DFT results

Sn4Si3C (space group P3m1), +0.75% equibiaxial strain in (0001) by hybrid DFT (HSE06) (remark: without LO-TO splitting) => highest zone-center phonon frequency 555 cm⁻¹